Relaxed structures from a DFT study of these cases:
- a 2-atom Al cluster on bare RuO2(110)
- a single Al adatom on bare RuO2(110)
- a 3-atom Al cluster on bare RuO2(110)
- a 4-atom Al cluster on bare RuO2(110)
- a 5-atom Al cluster on bare RuO2(110)
- a 6-atom Al cluster on bare RuO2(110)

They can include metastable forms and reference structures, such as a clean host or a free molecule. Learned potentials proposed many of the starting structures, and made any amorphous part.

A slab (Al2O72Ru36, net moment 3.2 μB), relaxed in PBEsol with the first 36 atoms held:
110
Lattice="11.253 0 0 -4.1649 10.4539 0 0 0 27.3" pbc="T T F"
O 0 0 2
O 8.684 1.742 2
O 6.114 3.484 2
O 3.544 5.227 2
O 0.975 6.969 2
O -1.595 8.711 2
O 2.367 0.725 3.229
Ru 4.342 0.871 3.229
Ru 9.968 0.871 3.229
O 6.316 1.017 3.229
O -0.202 2.467 3.229
Ru 1.772 2.613 3.229
Ru 7.399 2.613 3.229
O 3.747 2.759 3.229
O 8.481 4.21 3.229
Ru -0.797 4.356 3.229
Ru 4.829 4.356 3.229
O 1.177 4.502 3.229
O 5.912 5.952 3.229
Ru 2.259 6.098 3.229
Ru 7.886 6.098 3.229
O -1.393 6.244 3.229
O 3.342 7.694 3.229
Ru -0.31 7.84 3.229
Ru 5.316 7.84 3.229
O 7.291 7.986 3.229
O 0.772 9.437 3.229
Ru -2.88 9.582 3.229
Ru 2.747 9.582 3.229
O 4.721 9.728 3.229
O 0 0 4.457
O 8.684 1.742 4.457
O 6.114 3.484 4.457
O 3.544 5.227 4.457
O 0.975 6.969 4.457
O -1.595 8.711 4.457
O 4.334 0.876 5.106
O 1.762 2.62 5.109
O -0.799 4.357 5.112
O 7.888 6.097 5.112
O 5.326 7.833 5.109
O 2.754 9.577 5.106
Ru 5.627 0 6.302
Ru 3.05 1.747 6.317
Ru 0.483 3.488 6.32
Ru -2.082 5.227 6.331
Ru 6.605 6.966 6.32
Ru 4.038 8.707 6.318
Ru 0 -0.001 6.419
O 1.966 0.138 6.382
O 6.715 1.605 6.365
Ru 8.686 1.739 6.386
O -0.596 1.878 6.375
O 4.143 3.348 6.381
Ru 6.109 3.486 6.384
O 8.082 3.621 6.375
O 1.579 5.085 6.375
Ru 3.544 5.227 6.419
O 5.509 5.369 6.374
O -0.994 6.833 6.375
Ru 0.978 6.967 6.387
O 2.944 7.105 6.383
O 7.683 8.575 6.374
Ru -1.599 8.715 6.385
O 0.372 8.847 6.366
O 5.121 10.315 6.383
O 4.338 0.874 7.499
O 1.758 2.623 7.544
O 5.331 7.83 7.544
O 2.751 9.58 7.5
O -0.806 4.362 7.555
O 7.894 6.092 7.555
O 8.736 1.737 8.304
O 6.09 3.531 8.301
O 0.998 6.921 8.306
O -1.648 8.715 8.302
O 3.545 5.225 8.398
O -4.164 10.452 8.398
O 6.314 1.014 9.332
O 0.773 9.438 9.33
Ru 4.267 0.921 9.381
Ru 1.697 2.663 9.418
Ru -0.792 4.351 9.434
Ru 7.879 6.102 9.434
Ru 5.393 7.788 9.419
Ru 2.822 9.531 9.382
O 2.342 0.809 9.539
Ru 7.443 2.684 9.459
O 3.658 2.751 9.54
O 3.431 7.701 9.54
Ru -0.359 7.773 9.46
O 4.748 9.642 9.541
Ru 9.927 0.826 9.643
O 8.505 4.245 9.556
Ru 4.805 4.297 9.645
O -1.417 6.208 9.557
Ru 2.286 6.152 9.644
Ru -2.835 9.626 9.645
O -0.259 2.482 9.667
O 1.142 4.548 9.67
O 5.946 5.903 9.672
O 7.349 7.971 9.673
O 0.002 0.001 10.702
O 3.544 5.224 10.703
O 8.304 1.514 10.862
O 6.041 3.045 10.866
O 1.046 7.408 10.864
O -1.213 8.943 10.866
Al 6.462 1.221 11.167
Al 0.638 9.227 11.167

A slab (Al2O72Ru36, net moment 3.2 μB), relaxed in PBEsol with the first 36 atoms held:
110
Lattice="11.253 0 0 -4.1649 10.4539 0 0 0 27.3" pbc="T T F"
O 0 0 2
O 8.684 1.742 2
O 6.114 3.484 2
O 3.544 5.227 2
O 0.975 6.969 2
O -1.595 8.711 2
O 2.367 0.725 3.229
Ru 4.342 0.871 3.229
Ru 9.968 0.871 3.229
O 6.316 1.017 3.229
O -0.202 2.467 3.229
Ru 1.772 2.613 3.229
Ru 7.399 2.613 3.229
O 3.747 2.759 3.229
O 8.481 4.21 3.229
Ru -0.797 4.356 3.229
Ru 4.829 4.356 3.229
O 1.177 4.502 3.229
O 5.912 5.952 3.229
Ru 2.259 6.098 3.229
Ru 7.886 6.098 3.229
O -1.393 6.244 3.229
O 3.342 7.694 3.229
Ru -0.31 7.84 3.229
Ru 5.316 7.84 3.229
O 7.291 7.986 3.229
O 0.772 9.437 3.229
Ru -2.88 9.582 3.229
Ru 2.747 9.582 3.229
O 4.721 9.728 3.229
O 0 0 4.457
O 8.684 1.742 4.457
O 6.114 3.484 4.457
O 3.544 5.227 4.457
O 0.975 6.969 4.457
O -1.595 8.711 4.457
O 4.333 0.878 5.109
O 1.771 2.615 5.112
O -0.795 4.355 5.112
O 7.897 6.092 5.109
O 5.324 7.836 5.106
O 2.74 9.588 5.106
Ru 5.621 0.005 6.317
Ru 3.053 1.746 6.32
Ru 0.488 3.485 6.331
Ru -2.078 5.224 6.32
Ru 6.608 6.965 6.318
Ru 4.032 8.712 6.302
O 1.975 0.136 6.375
O 6.714 1.607 6.384
Ru 8.679 1.745 6.385
O -0.601 1.879 6.376
O 4.149 3.343 6.375
Ru 6.114 3.485 6.419
O 8.079 3.627 6.374
O 1.577 5.091 6.377
Ru 3.549 5.226 6.387
O 5.515 5.363 6.383
O -0.999 6.834 6.375
Ru 0.972 6.974 6.385
O 2.943 7.106 6.365
O 7.692 8.574 6.384
Ru -1.594 8.712 6.419
O 0.372 8.851 6.383
O 5.121 10.319 6.366
Ru -4.161 10.451 6.387
O 4.329 0.881 7.544
O 7.901 6.089 7.545
O 5.321 7.838 7.5
O 2.743 9.587 7.499
O 1.765 2.62 7.555
O -0.788 4.351 7.555
O 8.661 1.79 8.302
O 3.569 5.181 8.305
O 0.924 6.975 8.302
O -4.11 10.45 8.305
O 6.117 3.485 8.399
O -1.592 8.712 8.4
O 3.345 7.699 9.333
O 4.721 9.728 9.333
Ru 4.27 0.923 9.418
Ru 1.78 2.611 9.435
Ru -0.802 4.362 9.434
Ru 7.964 6.048 9.42
Ru 5.394 7.791 9.383
Ru 2.674 9.635 9.381
Ru 10.014 0.943 9.459
O 6.23 1.01 9.539
Ru 2.212 6.032 9.46
O 6.003 5.961 9.543
O 7.319 7.902 9.542
O 0.749 9.523 9.54
O -0.177 2.505 9.557
Ru 7.377 2.557 9.646
Ru 4.856 4.413 9.644
O 1.154 4.468 9.556
Ru -0.263 7.885 9.647
Ru -2.919 9.539 9.644
O 2.313 0.742 9.67
O 3.713 2.807 9.669
O 8.518 4.163 9.675
O -1.333 6.231 9.674
O 6.115 3.483 10.703
O -1.591 8.713 10.704
O 8.611 1.305 10.867
O 3.617 5.665 10.864
O 1.357 7.202 10.867
O 6.71 10.227 10.864
Al 3.206 7.486 11.168
Al 4.867 9.934 11.167

A slab (Al2O72Ru36, net moment 5.2 μB), relaxed in PBEsol with the first 36 atoms held:
110
Lattice="11.253 0 0 -4.1649 10.4539 0 0 0 27.3" pbc="T T F"
O 0 0 2
O 8.684 1.742 2
O 6.114 3.484 2
O 3.544 5.227 2
O 0.975 6.969 2
O -1.595 8.711 2
O 2.367 0.725 3.229
Ru 4.342 0.871 3.229
Ru 9.968 0.871 3.229
O 6.316 1.017 3.229
O -0.202 2.467 3.229
Ru 1.772 2.613 3.229
Ru 7.399 2.613 3.229
O 3.747 2.759 3.229
O 8.481 4.21 3.229
Ru -0.797 4.356 3.229
Ru 4.829 4.356 3.229
O 1.177 4.502 3.229
O 5.912 5.952 3.229
Ru 2.259 6.098 3.229
Ru 7.886 6.098 3.229
O -1.393 6.244 3.229
O 3.342 7.694 3.229
Ru -0.31 7.84 3.229
Ru 5.316 7.84 3.229
O 7.291 7.986 3.229
O 0.772 9.437 3.229
Ru -2.88 9.582 3.229
Ru 2.747 9.582 3.229
O 4.721 9.728 3.229
O 0 0 4.457
O 8.684 1.742 4.457
O 6.114 3.484 4.457
O 3.544 5.227 4.457
O 0.975 6.969 4.457
O -1.595 8.711 4.457
O 4.347 0.873 5.112
O 1.774 2.608 5.108
O -0.805 4.356 5.109
O 7.873 6.095 5.115
O 5.31 7.827 5.116
O 2.75 9.572 5.108
Ru 5.637 0.002 6.324
Ru 3.063 1.738 6.319
Ru 0.487 3.482 6.314
Ru 9.162 5.226 6.32
Ru 6.589 6.964 6.336
Ru 4.026 8.693 6.329
O 5.115 10.296 6.34
O 1.958 0.144 6.385
O 6.728 1.597 6.362
Ru 8.699 1.723 6.356
O -0.592 1.87 6.353
O 4.146 3.339 6.372
Ru 6.119 3.474 6.407
O 8.086 3.611 6.377
O 1.569 5.087 6.372
Ru 3.538 5.217 6.402
O 5.505 5.354 6.391
O -1.01 6.834 6.371
Ru 0.959 6.969 6.398
O 2.931 7.096 6.391
O 7.671 8.572 6.366
Ru -1.617 8.72 6.399
O 0.362 8.852 6.393
Ru 7.074 10.449 6.393
O 4.372 0.865 7.529
O 1.756 2.599 7.53
O -0.81 4.344 7.525
O 7.871 6.087 7.546
O 2.757 9.586 7.535
O 5.313 7.844 7.572
O 8.743 1.688 8.268
O 6.063 3.458 8.332
O 3.508 5.197 8.34
O 0.927 6.939 8.32
O -1.665 8.69 8.318
O 7.013 10.405 8.34
Ru 4.159 0.816 9.448
Ru 1.717 2.595 9.399
Ru -0.834 4.35 9.402
Ru 7.822 6.056 9.423
Ru 5.227 7.763 9.449
Ru 2.625 9.469 9.393
O 6.272 0.951 9.454
O -0.21 2.51 9.484
Ru 7.533 2.543 9.46
O 8.476 4.181 9.536
O 1.114 4.453 9.535
O 5.87 5.919 9.528
O 3.277 7.641 9.542
O 0.695 9.416 9.505
Ru 9.998 0.945 9.634
O 3.658 2.714 9.591
Ru 4.779 4.291 9.587
Ru 2.198 6.046 9.613
O -1.476 6.19 9.577
Ru -0.371 7.791 9.62
O 7.187 7.906 9.606
Ru -2.98 9.511 9.588
O 2.258 0.695 9.671
O 4.591 9.697 10.052
O 3.503 5.18 10.669
O 0.904 6.924 10.72
O -1.684 8.664 10.671
O 6.048 3.259 10.842
Al 5.829 1.541 11.177
Al 8.379 0.422 11.42
O 10.022 0.957 11.567
O 6.851 0.54 12.169

A slab (Al2O72Ru36, net moment 3.5 μB), relaxed in PBEsol with the first 36 atoms held:
110
Lattice="11.253 0 0 -4.1649 10.4539 0 0 0 27.3" pbc="T T F"
O 0 0 2
O 8.684 1.742 2
O 6.114 3.484 2
O 3.544 5.227 2
O 0.975 6.969 2
O -1.595 8.711 2
O 2.367 0.725 3.229
Ru 4.342 0.871 3.229
Ru 9.968 0.871 3.229
O 6.316 1.017 3.229
O -0.202 2.467 3.229
Ru 1.772 2.613 3.229
Ru 7.399 2.613 3.229
O 3.747 2.759 3.229
O 8.481 4.21 3.229
Ru -0.797 4.356 3.229
Ru 4.829 4.356 3.229
O 1.177 4.502 3.229
O 5.912 5.952 3.229
Ru 2.259 6.098 3.229
Ru 7.886 6.098 3.229
O -1.393 6.244 3.229
O 3.342 7.694 3.229
Ru -0.31 7.84 3.229
Ru 5.316 7.84 3.229
O 7.291 7.986 3.229
O 0.772 9.437 3.229
Ru -2.88 9.582 3.229
Ru 2.747 9.582 3.229
O 4.721 9.728 3.229
O 0 0 4.457
O 8.684 1.742 4.457
O 6.114 3.484 4.457
O 3.544 5.227 4.457
O 0.975 6.969 4.457
O -1.595 8.711 4.457
O 4.343 0.869 5.109
O 1.77 2.613 5.109
O -0.797 4.355 5.109
O 7.888 6.099 5.109
O 5.316 7.843 5.109
O 2.747 9.582 5.109
Ru 3.057 1.742 6.314
Ru 0.485 3.483 6.317
Ru -2.079 5.228 6.317
Ru 6.601 6.969 6.314
Ru 4.031 8.714 6.317
Ru 1.462 10.451 6.317
Ru 0 0 6.4
O 1.968 0.136 6.375
O 6.714 1.603 6.369
Ru 8.679 1.745 6.406
O -0.605 1.88 6.383
O 4.146 3.347 6.369
Ru 6.117 3.483 6.384
O 8.084 3.623 6.37
O 1.575 5.088 6.37
Ru 3.542 5.228 6.384
O 5.513 5.364 6.368
O -0.989 6.832 6.384
Ru 0.979 6.966 6.406
O 2.944 7.108 6.371
O 7.69 8.575 6.375
Ru -1.594 8.711 6.4
O 0.375 8.845 6.383
O 5.118 10.32 6.384
O 4.343 0.872 7.529
O 1.773 2.614 7.529
O -0.797 4.356 7.538
O 7.885 6.097 7.529
O 5.316 7.839 7.529
O 2.747 9.583 7.538
O 11.25 0.002 8.324
O 6.134 3.47 8.302
O 3.524 5.241 8.303
O -1.592 8.709 8.324
O 8.672 1.75 8.356
O 0.986 6.962 8.356
Ru 4.341 0.869 9.394
Ru 1.771 2.611 9.394
Ru -0.798 4.356 9.407
Ru 7.888 6.1 9.394
Ru 5.317 7.842 9.394
Ru 2.747 9.582 9.407
O 3.739 2.748 9.498
Ru 4.83 4.356 9.463
O 5.92 5.964 9.498
O 2.385 0.751 9.558
Ru 9.976 0.866 9.617
O 6.295 1.002 9.566
O -0.185 2.493 9.561
Ru 7.394 2.616 9.62
O 8.487 4.236 9.567
O 1.171 4.476 9.566
Ru 2.264 6.095 9.62
O -1.41 6.218 9.561
O 3.363 7.709 9.566
Ru -0.317 7.845 9.617
O 7.273 7.96 9.559
O 0.79 9.462 9.561
Ru -2.88 9.582 9.628
O 4.704 9.703 9.562
O 8.684 1.741 10.681
O 0.975 6.969 10.682
O -1.598 8.713 10.728
O -4.162 10.452 10.728
O 6.033 3.538 10.933
O 3.625 5.171 10.932
Al 4.823 4.346 11.979
Al 4.773 4.338 14.757

A slab (Al2O72Ru36, net moment 5.7 μB), relaxed in PBEsol with the first 36 atoms held:
110
Lattice="11.253 0 0 -4.1649 10.4539 0 0 0 27.3" pbc="T T F"
O 0 0 2
O 8.684 1.742 2
O 6.114 3.484 2
O 3.544 5.227 2
O 0.975 6.969 2
O -1.595 8.711 2
O 2.367 0.725 3.229
Ru 4.342 0.871 3.229
Ru 9.968 0.871 3.229
O 6.316 1.017 3.229
O -0.202 2.467 3.229
Ru 1.772 2.613 3.229
Ru 7.399 2.613 3.229
O 3.747 2.759 3.229
O 8.481 4.21 3.229
Ru -0.797 4.356 3.229
Ru 4.829 4.356 3.229
O 1.177 4.502 3.229
O 5.912 5.952 3.229
Ru 2.259 6.098 3.229
Ru 7.886 6.098 3.229
O -1.393 6.244 3.229
O 3.342 7.694 3.229
Ru -0.31 7.84 3.229
Ru 5.316 7.84 3.229
O 7.291 7.986 3.229
O 0.772 9.437 3.229
Ru -2.88 9.582 3.229
Ru 2.747 9.582 3.229
O 4.721 9.728 3.229
O 0 0 4.457
O 8.684 1.742 4.457
O 6.114 3.484 4.457
O 3.544 5.227 4.457
O 0.975 6.969 4.457
O -1.595 8.711 4.457
O 4.342 0.868 5.108
O 1.769 2.613 5.108
O -0.797 4.356 5.109
O 7.889 6.098 5.108
O 5.316 7.843 5.108
O 2.747 9.582 5.109
Ru 3.057 1.742 6.313
Ru 0.485 3.483 6.317
Ru -2.079 5.228 6.317
Ru 6.601 6.969 6.313
Ru 4.032 8.714 6.317
Ru 1.462 10.451 6.317
Ru 0 0 6.401
O 1.969 0.137 6.374
O 6.715 1.604 6.369
Ru 8.68 1.745 6.407
O -0.605 1.879 6.383
O 4.145 3.347 6.368
Ru 6.116 3.483 6.386
O 8.083 3.623 6.368
O 1.575 5.088 6.369
Ru 3.542 5.228 6.386
O 5.513 5.364 6.368
O -0.99 6.832 6.383
Ru 0.979 6.966 6.407
O 2.944 7.107 6.368
O 7.69 8.575 6.374
Ru -1.595 8.711 6.401
O 0.375 8.845 6.383
O 5.119 10.321 6.383
O 4.343 0.872 7.528
O 1.774 2.615 7.528
O -0.797 4.356 7.536
O 7.885 6.097 7.528
O 5.316 7.839 7.528
O 2.747 9.582 7.536
O -0.001 0.001 8.325
O 6.136 3.47 8.303
O 3.523 5.241 8.304
O -1.594 8.711 8.325
O 8.671 1.75 8.357
O 0.986 6.961 8.357
Ru 4.341 0.869 9.393
Ru 1.771 2.611 9.393
Ru -0.798 4.356 9.406
Ru 7.887 6.1 9.393
Ru 5.318 7.842 9.393
Ru 2.747 9.582 9.406
O 3.739 2.748 9.492
Ru 4.829 4.356 9.462
O 5.919 5.963 9.491
O 2.386 0.752 9.559
Ru 9.975 0.867 9.616
O 6.295 1 9.562
O -0.185 2.493 9.558
Ru 7.393 2.617 9.621
O 8.488 4.236 9.562
O 1.17 4.476 9.562
Ru 2.265 6.094 9.621
O -1.41 6.218 9.558
O 3.363 7.71 9.562
Ru -0.317 7.845 9.616
O 7.273 7.959 9.558
O 0.789 9.462 9.558
Ru -2.88 9.582 9.632
O 4.704 9.703 9.558
O 8.684 1.742 10.679
O 0.974 6.969 10.679
O -1.597 8.713 10.726
O -4.162 10.452 10.726
O 6.033 3.538 10.931
O 3.624 5.171 10.93
Al 4.823 4.346 11.976
Al 4.776 4.337 14.752

A slab (Al2O72Ru36, net moment 8.4 μB), relaxed in r2SCAN+rVV10 with the first 36 atoms held:
110
Lattice="11.253 0 0 -4.1649 10.4539 0 0 0 27.3" pbc="T T F"
O 0 0 2
O 8.684 1.742 2
O 6.114 3.484 2
O 3.544 5.227 2
O 0.975 6.969 2
O -1.595 8.711 2
O 2.367 0.725 3.229
Ru 4.342 0.871 3.229
Ru 9.968 0.871 3.229
O 6.316 1.017 3.229
O -0.202 2.467 3.229
Ru 1.772 2.613 3.229
Ru 7.399 2.613 3.229
O 3.747 2.759 3.229
O 8.481 4.21 3.229
Ru -0.797 4.356 3.229
Ru 4.829 4.356 3.229
O 1.177 4.502 3.229
O 5.912 5.952 3.229
Ru 2.259 6.098 3.229
Ru 7.886 6.098 3.229
O -1.393 6.244 3.229
O 3.342 7.694 3.229
Ru -0.31 7.84 3.229
Ru 5.316 7.84 3.229
O 7.291 7.986 3.229
O 0.772 9.437 3.229
Ru -2.88 9.582 3.229
Ru 2.747 9.582 3.229
O 4.721 9.728 3.229
O 0 0 4.457
O 8.684 1.742 4.457
O 6.114 3.484 4.457
O 3.544 5.227 4.457
O 0.975 6.969 4.457
O -1.595 8.711 4.457
O 4.35 0.865 5.102
O 1.764 2.619 5.102
O -0.806 4.362 5.105
O 7.885 6.099 5.105
O 5.318 7.839 5.105
O 2.756 9.576 5.105
Ru 3.057 1.742 6.319
Ru 0.482 3.488 6.334
Ru 9.166 5.23 6.332
Ru 6.601 6.969 6.342
Ru 4.036 8.708 6.332
Ru 1.468 10.45 6.334
Ru 11.249 0.003 6.402
O 1.974 0.144 6.368
O 6.712 1.595 6.394
Ru 8.684 1.742 6.437
O -0.598 1.889 6.395
O 4.14 3.34 6.369
Ru 6.118 3.481 6.402
O 8.094 3.628 6.386
O 1.568 5.083 6.395
Ru 3.54 5.229 6.402
O 5.519 5.374 6.381
O -0.996 6.819 6.386
Ru 0.975 6.969 6.437
O 2.945 7.119 6.386
O 7.683 8.564 6.382
Ru -1.591 8.709 6.402
O 0.381 8.855 6.395
O 5.108 10.31 6.386
O 4.343 0.87 7.535
O 1.771 2.614 7.535
O -0.815 4.368 7.58
O 7.88 6.102 7.592
O 5.322 7.836 7.592
O 2.765 9.57 7.58
O 6.154 3.501 8.318
O 3.545 5.27 8.318
O -1.595 8.668 8.318
O 7.048 10.437 8.318
O 8.684 1.742 8.434
O 0.975 6.969 8.434
O 2.37 0.728 9.408
Ru 4.42 0.818 9.398
Ru 1.694 2.666 9.398
O 3.744 2.756 9.408
Ru -0.878 4.41 9.442
Ru 2.827 9.528 9.442
Ru 4.873 4.42 9.493
Ru 7.898 6.089 9.451
Ru 5.304 7.848 9.451
Ru -2.923 9.518 9.493
O 6.352 0.938 9.574
O -0.238 2.546 9.574
O 1.091 4.505 9.574
O 5.931 5.98 9.644
O 7.272 7.958 9.644
O 0.859 9.432 9.573
Ru 10.007 0.916 9.695
Ru 7.36 2.568 9.695
O 8.416 4.217 9.736
Ru 2.231 6.045 9.695
O -1.424 6.301 9.736
O 3.373 7.637 9.736
Ru -0.282 7.893 9.695
O 4.786 9.721 9.736
O 8.683 1.742 10.797
O 0.975 6.969 10.797
O 0.391 0.235 10.93
O 5.723 3.248 10.93
O 3.47 4.777 10.93
O -1.52 9.161 10.93
Al 2.21 0.493 11.238
Al 3.904 2.991 11.238

A slab (Al2O72Ru36, net moment 3.1 μB), relaxed in RPBE with the first 36 atoms held:
110
Lattice="11.253 0 0 -4.1649 10.4539 0 0 0 27.3" pbc="T T F"
O 0 0 2
O 8.684 1.742 2
O 6.114 3.484 2
O 3.544 5.227 2
O 0.975 6.969 2
O -1.595 8.711 2
O 2.367 0.725 3.229
Ru 4.342 0.871 3.229
Ru 9.968 0.871 3.229
O 6.316 1.017 3.229
O -0.202 2.467 3.229
Ru 1.772 2.613 3.229
Ru 7.399 2.613 3.229
O 3.747 2.759 3.229
O 8.481 4.21 3.229
Ru -0.797 4.356 3.229
Ru 4.829 4.356 3.229
O 1.177 4.502 3.229
O 5.912 5.952 3.229
Ru 2.259 6.098 3.229
Ru 7.886 6.098 3.229
O -1.393 6.244 3.229
O 3.342 7.694 3.229
Ru -0.31 7.84 3.229
Ru 5.316 7.84 3.229
O 7.291 7.986 3.229
O 0.772 9.437 3.229
Ru -2.88 9.582 3.229
Ru 2.747 9.582 3.229
O 4.721 9.728 3.229
O 0 0 4.457
O 8.684 1.742 4.457
O 6.114 3.484 4.457
O 3.544 5.227 4.457
O 0.975 6.969 4.457
O -1.595 8.711 4.457
O 4.35 0.866 5.144
O 1.765 2.619 5.144
O -0.808 4.363 5.146
O 2.757 9.575 5.146
O 7.884 6.1 5.151
O 5.319 7.839 5.151
O 1.971 0.14 6.432
Ru 3.057 1.742 6.378
O 4.143 3.344 6.432
Ru 0.479 3.49 6.396
O 8.088 3.623 6.444
Ru 9.165 5.231 6.395
O 5.514 5.366 6.446
O -0.994 6.826 6.444
Ru 6.601 6.969 6.415
O 2.943 7.112 6.444
O 7.688 8.572 6.446
Ru 4.038 8.707 6.395
O 5.114 10.315 6.444
Ru 1.47 10.448 6.396
Ru 11.25 0.003 6.458
O 6.717 1.6 6.453
Ru 8.684 1.742 6.493
O -0.602 1.885 6.453
Ru 6.117 3.481 6.458
O 1.57 5.089 6.453
Ru 3.54 5.229 6.458
Ru 0.975 6.969 6.493
Ru -1.591 8.71 6.458
O 0.379 8.849 6.453
O 4.348 0.867 7.62
O 1.766 2.617 7.62
O -0.82 4.371 7.665
O 7.877 6.104 7.684
O 5.326 7.834 7.684
O 2.769 9.567 7.665
O 6.151 3.49 8.422
O 3.535 5.262 8.422
O -1.586 8.676 8.422
O 7.052 10.449 8.422
O 8.684 1.742 8.531
O 0.975 6.969 8.531
O 2.371 0.73 9.543
Ru 4.419 0.819 9.532
Ru 1.695 2.666 9.532
O 3.744 2.755 9.543
Ru -0.89 4.419 9.572
Ru 4.87 4.415 9.641
Ru 7.898 6.09 9.593
Ru 5.304 7.849 9.594
Ru -2.92 9.523 9.641
Ru 2.84 9.52 9.571
O 6.348 0.925 9.693
O -0.234 2.559 9.692
O 1.08 4.497 9.693
O 5.934 5.985 9.741
O 7.268 7.953 9.741
O 0.869 9.441 9.693
Ru 10.017 0.919 9.823
Ru 7.35 2.565 9.823
Ru 2.233 6.035 9.823
Ru -0.284 7.903 9.823
O 8.405 4.218 9.889
O -1.428 6.312 9.889
O 3.378 7.626 9.889
O 4.797 9.72 9.89
O 8.684 1.742 10.915
O 0.975 6.969 10.915
O 0.386 0.234 11.121
O 5.729 3.25 11.121
O 3.47 4.782 11.121
O -1.52 9.156 11.121
Al 2.227 0.518 11.419
Al 3.887 2.967 11.419

A slab (Al2O72Ru36, net moment 9 μB), relaxed in r2SCAN+rVV10 with the first 36 atoms held:
110
Lattice="11.253 0 0 -4.1649 10.4539 0 0 0 27.3" pbc="T T F"
O 0 0 2
O 8.684 1.742 2
O 6.114 3.484 2
O 3.544 5.227 2
O 0.975 6.969 2
O -1.595 8.711 2
O 2.367 0.725 3.229
Ru 4.342 0.871 3.229
Ru 9.968 0.871 3.229
O 6.316 1.017 3.229
O -0.202 2.467 3.229
Ru 1.772 2.613 3.229
Ru 7.399 2.613 3.229
O 3.747 2.759 3.229
O 8.481 4.21 3.229
Ru -0.797 4.356 3.229
Ru 4.829 4.356 3.229
O 1.177 4.502 3.229
O 5.912 5.952 3.229
Ru 2.259 6.098 3.229
Ru 7.886 6.098 3.229
O -1.393 6.244 3.229
O 3.342 7.694 3.229
Ru -0.31 7.84 3.229
Ru 5.316 7.84 3.229
O 7.291 7.986 3.229
O 0.772 9.437 3.229
Ru -2.88 9.582 3.229
Ru 2.747 9.582 3.229
O 4.721 9.728 3.229
O 0 0 4.457
O 8.684 1.742 4.457
O 6.114 3.484 4.457
O 3.544 5.227 4.457
O 0.975 6.969 4.457
O -1.595 8.711 4.457
O 4.343 0.869 5.101
O 1.77 2.614 5.101
O -0.797 4.356 5.102
O 7.889 6.097 5.101
O 5.315 7.842 5.101
O 2.747 9.582 5.103
Ru 3.058 1.743 6.324
Ru 0.486 3.484 6.329
Ru -2.08 5.227 6.329
Ru 6.601 6.968 6.324
Ru 4.031 8.714 6.329
Ru 1.462 10.452 6.329
Ru 0.001 -0.001 6.42
O 1.975 0.146 6.379
O 6.71 1.595 6.381
Ru 8.68 1.745 6.428
O -0.597 1.887 6.395
O 4.14 3.339 6.378
Ru 6.116 3.483 6.403
O 8.09 3.63 6.381
O 1.568 5.081 6.381
Ru 3.542 5.228 6.404
O 5.519 5.372 6.378
O -0.997 6.824 6.395
Ru 0.979 6.967 6.429
O 2.949 7.117 6.381
O 7.683 8.565 6.378
Ru -1.596 8.712 6.42
O 0.38 8.855 6.395
O 5.114 10.31 6.395
O 4.342 0.872 7.562
O 1.773 2.614 7.563
O -0.797 4.356 7.573
O 7.886 6.098 7.562
O 5.316 7.84 7.562
O 2.747 9.583 7.573
O 6.128 3.474 8.32
O 3.529 5.236 8.32
O -1.606 8.718 8.348
O -4.154 10.446 8.348
O 8.677 1.746 8.386
O 0.981 6.965 8.385
Ru 4.345 0.867 9.414
Ru 1.767 2.614 9.414
Ru -0.798 4.355 9.43
Ru 7.89 6.096 9.414
Ru 5.313 7.843 9.413
Ru 2.746 9.581 9.43
Ru 4.829 4.356 9.487
O 5.916 5.958 9.549
O 2.385 0.75 9.627
O 6.307 1.012 9.62
O -0.182 2.483 9.625
Ru 7.413 2.602 9.65
O 3.743 2.754 9.554
O 8.48 4.219 9.619
O 1.176 4.491 9.62
Ru 2.244 6.107 9.649
O -1.413 6.227 9.626
O 3.351 7.697 9.619
O 7.273 7.96 9.627
O 0.779 9.461 9.625
O 4.713 9.703 9.626
Ru 9.986 0.858 9.68
Ru -0.329 7.852 9.68
Ru -2.88 9.582 9.687
O 8.716 1.719 10.775
O 0.942 6.99 10.775
O -1.616 8.725 10.821
O -4.144 10.439 10.821
O 6.014 3.555 10.97
O 3.646 5.16 10.97
Al 4.812 4.331 12.02
Al 4.763 4.295 14.777
